DFT results

Calculations on trigonal LaAuSeSO₈ [P3m1] with DFT-r2SCAN yield an enthalpy of formation of -1.5 eV per atom.

Calculations on orthorhombic MgIrRuFeC [Pmmm] with MACE-MPA-0 (machine-learned potential) (remark: not the ground state) yield an enthalpy of formation of -0.1 eV per atom.

Calculations on orthorhombic Sr₄AuCd₃ [Pmm2] with vdW-DF2 yield an enthalpy of formation of -0.6 eV per atom.

With PET-OMat-S (machine-learned potential), we obtain for tetragonal TaWNb₂Si₄Sb₄ [I4mm] an enthalpy of formation of -0.3 eV per atom.

Calculations on orthorhombic TiCo₃Ni₂ [Amm2] with PET-OMat-S (machine-learned potential) yield an enthalpy of formation of -0.1 eV per atom.

With DFT-PBEsol, we obtain for SmCuO2 [R-3m] an enthalpy of formation of -2.2 eV per atom.

Calculations on orthorhombic Ni₃Cu₃Ga₂ [Pmmm] with DFT-PBEsol yield an enthalpy of formation of -0.3 eV per atom.

With DFT-HSE06, we obtain for monoclinic Ca₂LaInCu₂Se₆ [Pm] an enthalpy of formation of -1.4 eV per atom.

Calculations on tetragonal ordered HgS₀.₈Te₀.₂ [I-4] with MACE-MPA-0 (machine-learned potential) yield an enthalpy of formation of -0.1 eV per atom.

With SCAN, we obtain for monoclinic La₂Mo₂C₃ [C2/m] (remark: doubtful: it includes the strain energy of another functional's geometry) an enthalpy of formation of -0.3 eV per atom.

With DFT-HSE06, we obtain for Ti2PtNiCu2Al2 [P-4m2] an enthalpy of formation of -0.7 eV per atom.

Calculations on cubic ordered Zn₀.₇₅Cd₀.₂₅IrRhAl [P-43m] with DFT-r2SCAN yield an enthalpy of formation of -0.7 eV per atom.

Calculations on Tm2PdPtP2 [P-4m2] with PET-OMat-S (machine-learned potential) yield an enthalpy of formation of -1.1 eV per atom.

Calculations on tetragonal Ba₂LiIn₇ [P-4m2] with DFT-r2SCAN yield an enthalpy of formation of -0.5 eV per atom.

With SevenNet-0+D3(BJ) (machine-learned potential), we obtain for orthorhombic Sr₃VN₃ [Cmcm] an enthalpy of formation of -1.0 eV per atom.

Calculations on rhombohedral In₅Ga₂As₂Sb₅ [R3m] with DFT-r2SCAN yield an enthalpy of formation of -0.3 eV per atom.

With DFT-PBEsol, we obtain for tetragonal PbLa₂Nb₂O₉ [I4/mmm] an enthalpy of formation of -2.9 eV per atom.

With r²SCAN-L, we obtain for orthorhombic Co₅Si₃ [Cmmm] (remark: doubtful: it includes the strain energy of another functional's geometry) an enthalpy of formation of -0.4 eV per atom.

With DFT-r2SCAN, we obtain for MoWPt6Ge8 [R3] an enthalpy of formation of -0.2 eV per atom.

With DFT-r2SCAN, we obtain for Ti4Nb4Ta4CoCu3 [P-43m] an enthalpy of formation of 0.1 eV per atom.

With MACE-MPA-0 (machine-learned potential), we obtain for KLaIn2Cl6 [R3] an enthalpy of formation of -1.8 eV per atom.

With SevenNet-0 (machine-learned potential), we obtain for hexagonal Zr₃N [P6₃22] an enthalpy of formation of -1.0 eV per atom.

With rev-vdW-DF2, we obtain for monoclinic CuSiS₂Se [C2/m] an enthalpy of formation of -0.4 eV per atom.

Calculations on Sn3Ge12Pb [P3m1] with DFT-HSE06 (remark: doubtful: it includes the strain energy of another functional's geometry) yield an enthalpy of formation of 0.1 eV per atom.